barium copper gold arsenide Ba₂CuAuAs₂ (C2/m)
functional: vdW-DF
remark: doubtful: it includes the strain energy of another functional's geometry
energy relative to the composition-weighted average of BaCuAs and BaAuAs in their P63/mmc forms: 1.965 meV atom⁻¹